Computed values

- monoclinic Ba2ZnO3 (barium zinc oxide) (C2/c, monoclinic): Meep, on r²SCAN with the gap of HSE06 efficiency of a flat lens's zone at 365 nm 59.4 %